Q: What does MS2 give for L11 PtCu in R-3m (-1% biaxial strain in the (0001) plane)?
A: The electronic DOS in a window of about ±0.2 eV centered on the Fermi energy is 0.429 states/eV per atom and the Fermi-surface average of v_F is 7.458 10⁵ m/s.

Q: What does DFT (r2SCAN) give for WMoGeSi3 in Amm2 (-2.25% uniaxial strain along [001]) (remark: doubtful)?
A: The electronic DOS in a window of about ±0.2 eV centered on the Fermi energy is 0.073 states/eV per atom.

Q: What does DFT (PBEsol) give for TiNaNBr in R3m (remark: doubtful)?
A: The electronic DOS in a window of about ±0.2 eV centered on the Fermi energy is 0.359 states/eV per atom and the spin polarization P close to the Fermi level is 38.24 %.

Q: What does DFT (PBE) give for Nb₂SrLiO₆ in Cmmm?
A: The electronic DOS in a window of about ±0.2 eV centered on the Fermi energy is 0.187 states/eV per atom.

Q: What does DFT (PBEsol) give for SnCdPAs in R3m (remark: doubtful)?
A: The electronic DOS in a window of about ±0.2 eV centered on the Fermi energy is 0.092 states/eV per atom.

Task: estimate the DFT (PBE) result for Ni₂PtFe in Pmm2 ((001) biaxial strain, ε = -3%).
Answer: electronic DOS in a window of about ±0.2 eV centered on the Fermi energy 0.861 states/eV per atom, spin polarization P close to the Fermi level -55.77 %, maximum atom-resolved spin moment 3.008 μ_B and ⟨σ_∥⟩ (tension positive) -9.389 GPa

Task: estimate the DFT-LDA result for IrTiO₄ in Cmmm (uniaxial [001] strain of +1.5%).
Answer: electronic DOS in a window of about ±0.2 eV centered on the Fermi energy 0.354 states/eV per atom, strain energy 3.047 meV atom⁻¹ and uniaxial stress (+ tensile, − compressive) 6.379 GPa

Task: estimate the DFT (PBE) result for a two-dimensional structure of MoCrO₆ (in the unit cell of WMoO₆) (remark: doubtful).
Answer: electronic DOS in a window of about ±0.2 eV centered on the Fermi energy 0.170 states/eV per atom

Q: What does PBE+D3(BJ) give for ZrHf₂S₅Te in P3m1 ((0001) biaxial strain, ε = +1.6%) (remark: doubtful)?
A: The electronic DOS in a window of about ±0.2 eV centered on the Fermi energy is 0.145 states/eV per atom.

When Pd3Fe (Pm-3m) is measured, the ordered moment is 2.73 μB (AuCu3 type, for Fe, literature value, atomic order possibly incomplete).
Task: estimate the RPBE result for L12 Pd3Fe in Pm-3m.
Answer: electronic DOS in a window of about ±0.2 eV centered on the Fermi energy 0.767 states/eV per atom, Fermi-surface average of v_F 3.269 10⁵ m/s, spin polarization P close to the Fermi level -43.27 % and maximum atom-resolved spin moment 3.496 μ_B

Q: What does DFT (PBEsol) give for FeSi-type SnRh (uniaxial [110] strain of -1%) (remark: doubtful)?
A: The electronic DOS in a window of about ±0.2 eV centered on the Fermi energy is 0.246 states/eV per atom.

Task: estimate the PBE+D3 result for K₆CSe in P-6m2 (remark: doubtful).
Answer: electronic DOS in a window of about ±0.2 eV centered on the Fermi energy 0.447 states/eV per atom

Q: What does DFT (r2SCAN) give for AuSbSe2 in R3m (on the lattice of AuSbTe2)?
A: The electronic DOS in a window of about ±0.2 eV centered on the Fermi energy is 0.255 states/eV per atom and the Fermi-surface average of v_F is 3.726 10⁵ m/s.

Task: estimate the DFT (r2SCAN) result for SiSn in P6₃/mmc.
Answer: electronic DOS in a window of about ±0.2 eV centered on the Fermi energy 0.476 states/eV per atom, Fermi-surface average of v_F 10.89 10⁵ m/s, Hill-averaged shear modulus G_H 26.51 GPa, E_Hill 70.36 GPa, stiffness matrix element C11 92.56 GPa and stiffness matrix element C12 41.84 GPa

Task: estimate the DFT (PBE) result for Al₂NiRu in P4/mmm.
Answer: electronic DOS in a window of about ±0.2 eV centered on the Fermi energy 0.356 states/eV per atom and Fermi-surface average of v_F 5.265 10⁵ m/s

Task: estimate the DFT (PBEsol) result for MnP-type PdGe (+2% biaxial strain in (010), no Poisson relaxation).
Answer: electronic DOS in a window of about ±0.2 eV centered on the Fermi energy 0.312 states/eV per atom, strain energy 11.09 meV atom⁻¹ and ⟨σ_∥⟩ (tension positive) 5.430 GPa